Computed values

ωB97X-D3(BJ) gives the transition state of the gas-phase abstraction Co(EtCp)2 + OH → Co(cyclo[C(CH2CH2)CHCHCHCH])(EtCp) + H2O (triplet pathway) a C-H distance (breaking bond) of 1.22 Å, a C-H Mayer bond order (breaking bond) of 0.69, a O-H distance (forming bond) of 1.32 Å and a O-H Mayer bond order (forming bond) of 0.38.
ωB97X-D3(BJ) gives the reactant complex of the gas-phase abstraction Al(N(CH<sub>3</sub>)<sub>2</sub>)3 + CH<sub>3</sub> → Al(CH<sub>3</sub>NCH<sub>2</sub>)(N(CH<sub>3</sub>)<sub>2</sub>)2 + CH<sub>4</sub> (spin multiplicity 2) a C-H distance (bond that the reaction breaks) of 1.10 Å, a C-H Mayer bond order (bond that the reaction breaks) of 0.95, a C-H distance (bond that the reaction forms) of 2.90 Å and a C-H Mayer bond order (bond that the reaction forms) of 0.00.
ωB97X-D3(BJ) gives the gas-phase abstraction Rh(EtCp)(CO)2 + Cl → Rh(cyclo[C(CHCH3)CHCHCHCH])(CO)2 + HCl a C-H distance (reacting bond in the first reactant) of 1.10 Å, a C-H Mayer bond order (reacting bond in the first reactant) of 0.94, a Hirshfeld charge on the Rh in the first reactant of 0.21 e and a Hirshfeld charge on the C at the reaction site in the first reactant of -0.07 e.
ωB97X-D3(BJ) predicts that an intermediate of the gas-phase oxidative addition RuCl2(CO)2 + CH4 → RuH(CH3)Cl2(CO)2 (singlet, with both the old and the new bonds) has a C-H distance (bond that the reaction breaks) of 1.12 Å, a C-H Mayer bond order (bond that the reaction breaks) of 0.85, a Ru-C distance (bond that the reaction forms) of 2.59 Å, a Ru-C Mayer bond order (bond that the reaction forms) of 0.20, a Ru-H distance (bond that the reaction forms) of 2.05 Å and a Ru-H Mayer bond order (bond that the reaction forms) of 0.11.
ωB97X-D3(BJ) predicts that the transition state of the gas-phase abstraction Ti(CH3CH(CH3)O)4 + CH3 → Ti(CH3CH(CH3)O)3(CH3C(CH3)O) + CH4 (on the doublet potential energy surface) has a C-H distance (breaking bond) of 1.27 Å, a C-H Mayer bond order (breaking bond) of 0.56, a C-H distance (forming bond) of 1.46 Å and a C-H Mayer bond order (forming bond) of 0.47.
ωB97X-D3(BJ) predicts that the gas-phase abstraction Al(CH3CH(CH3)O)(CH3)2 + H → Al(CH3CH(CH2)O)(CH3)2 + H2 has a C-H distance (reacting bond in the first reactant) of 1.10 Å, a C-H Mayer bond order (reacting bond in the first reactant) of 0.97, a Hirshfeld charge on the Al in the first reactant of 0.61 e and a Hirshfeld charge on the C at the reaction site in the first reactant of -0.12 e.